homogeneous gas reaction in which VOCl₃ and AlI₃ swap ligands to yield VOCl₂I and AlClI₂ / collision-limit rate theory on CCSD(T)//ωB97X-D3(BJ) (remark: not checked against measurements; no saddle was found, and the real rate may be far lower) / log10 of an upper bound on the high-pressure-limit rate coefficient in cm³ molecule⁻¹ s⁻¹ at 100 °C -9.7 / log10 of an upper bound on the high-pressure-limit rate coefficient in cm³ molecule⁻¹ s⁻¹ at 200 °C -9.6 / log10 of an upper bound on the high-pressure-limit rate coefficient in cm³ molecule⁻¹ s⁻¹ at 300 °C -9.6 / log10 of an upper bound on the high-pressure-limit rate coefficient in cm³ molecule⁻¹ s⁻¹ at 400 °C -9.6
homogeneous gas reaction in which TaH(CH₃)₃Cl and BH₃ swap ligands to yield TaH₂(CH₃)₃ and BH₂Cl / collision-limit rate theory on ωB97M-V//ωB97X-D3(BJ) (remark: not checked against measurements; no saddle was found, and the real rate may be far lower; the pair may be trapped as a complex) / log10 of an upper bound on the high-pressure-limit rate coefficient in cm³ molecule⁻¹ s⁻¹ at 100 °C -18.8 / log10 of an upper bound on the high-pressure-limit rate coefficient in cm³ molecule⁻¹ s⁻¹ at 200 °C -16.4 / log10 of an upper bound on the high-pressure-limit rate coefficient in cm³ molecule⁻¹ s⁻¹ at 300 °C -14.9 / log10 of an upper bound on the high-pressure-limit rate coefficient in cm³ molecule⁻¹ s⁻¹ at 400 °C -13.8
gas-phase abstraction Ti(N(CH3)2)2Cl2 + Cl → Ti(CH3NCH2)(N(CH3)2)Cl2 + HCl / collision theory for hard spheres 5 Å across (remark: not checked against measurements; no saddle was found, and the real rate may be far lower) / log10 of an upper bound on the high-pressure-limit rate coefficient in cm³ molecule⁻¹ s⁻¹ at 100 °C -9.4 / log10 of an upper bound on the high-pressure-limit rate coefficient in cm³ molecule⁻¹ s⁻¹ at 200 °C -9.3 / log10 of an upper bound on the high-pressure-limit rate coefficient in cm³ molecule⁻¹ s⁻¹ at 300 °C -9.3 / log10 of an upper bound on the high-pressure-limit rate coefficient in cm³ molecule⁻¹ s⁻¹ at 400 °C -9.3
gas-phase ligand exchange Ni(tmeda)Cl2 + SiH3N(CH3)2 → Ni(N(CH3)2)(tmeda)Cl + SiH3Cl, tmeda: tetramethylethylenediamine / collision-limit rate theory on PW6B95-D3(BJ)//ωB97X-D3(BJ) (remark: not checked against measurements; no saddle was found, and the real rate may be far lower) / log10 of an upper bound on the high-pressure-limit rate coefficient in cm³ molecule⁻¹ s⁻¹ at 100 °C -25.2 / log10 of an upper bound on the high-pressure-limit rate coefficient in cm³ molecule⁻¹ s⁻¹ at 200 °C -22.1 / log10 of an upper bound on the high-pressure-limit rate coefficient in cm³ molecule⁻¹ s⁻¹ at 300 °C -20.0 / log10 of an upper bound on the high-pressure-limit rate coefficient in cm³ molecule⁻¹ s⁻¹ at 400 °C -18.5
homogeneous gas reaction in which WH₃Br₂ and BH₃ swap ligands to yield WH₄Br and BH₂Br / collision-limit rate theory on PW6B95-D3(BJ)//ωB97X-D3(BJ) (remark: not checked against measurements; no saddle was found, and the real rate may be far lower; one step's saddle wasn't found in DFT; the pair may be trapped as a complex; strong spin-orbit coupling is left out) / log10 of an upper bound on the high-pressure-limit rate coefficient in cm³ molecule⁻¹ s⁻¹ at 100 °C -18.5 / log10 of an upper bound on the high-pressure-limit rate coefficient in cm³ molecule⁻¹ s⁻¹ at 200 °C -16.3 / log10 of an upper bound on the high-pressure-limit rate coefficient in cm³ molecule⁻¹ s⁻¹ at 300 °C -14.9 / log10 of an upper bound on the high-pressure-limit rate coefficient in cm³ molecule⁻¹ s⁻¹ at 400 °C -13.8
the gas-phase ligand exchange NbH3Cl2 + BH3 → NbH4Cl + BH2Cl / collision-limit rate theory on CCSD(T)//ωB97X-D3(BJ) (remark: not checked against measurements; no saddle was found, and the real rate may be far lower; the pair may be trapped as a complex) / log10 of an upper bound on the high-pressure-limit rate coefficient in cm³ molecule⁻¹ s⁻¹ at 100 °C -25.0 / log10 of an upper bound on the high-pressure-limit rate coefficient in cm³ molecule⁻¹ s⁻¹ at 200 °C -21.4 / log10 of an upper bound on the high-pressure-limit rate coefficient in cm³ molecule⁻¹ s⁻¹ at 300 °C -19.0 / log10 of an upper bound on the high-pressure-limit rate coefficient in cm³ molecule⁻¹ s⁻¹ at 400 °C -17.4
the gas-phase protolysis TiH2F2 + H2 → TiH3F + HF / collision-limit rate theory on PW6B95-D3(BJ)//ωB97X-D3(BJ) (remark: the same calculation in ωB97M-V missed its lab check on rates; no saddle was found, and the real rate may be far lower) / log10 of an upper bound on the high-pressure-limit rate coefficient in cm³ molecule⁻¹ s⁻¹ at 100 °C -39.6 / log10 of an upper bound on the high-pressure-limit rate coefficient in cm³ molecule⁻¹ s⁻¹ at 200 °C -32.9 / log10 of an upper bound on the high-pressure-limit rate coefficient in cm³ molecule⁻¹ s⁻¹ at 300 °C -28.6 / log10 of an upper bound on the high-pressure-limit rate coefficient in cm³ molecule⁻¹ s⁻¹ at 400 °C -25.6
homogeneous gas reaction in which SnHCl and BH₃ swap ligands to yield SnH₂ and BH₂Cl / collision-limit rate theory on PW6B95-D3(BJ)//ωB97X-D3(BJ) (remark: not checked against measurements; no saddle was found, and the real rate may be far lower; the pair may be trapped as a complex) / log10 of an upper bound on the high-pressure-limit rate coefficient in cm³ molecule⁻¹ s⁻¹ at 100 °C -14.6 / log10 of an upper bound on the high-pressure-limit rate coefficient in cm³ molecule⁻¹ s⁻¹ at 200 °C -13.5 / log10 of an upper bound on the high-pressure-limit rate coefficient in cm³ molecule⁻¹ s⁻¹ at 300 °C -12.7 / log10 of an upper bound on the high-pressure-limit rate coefficient in cm³ molecule⁻¹ s⁻¹ at 400 °C -12.1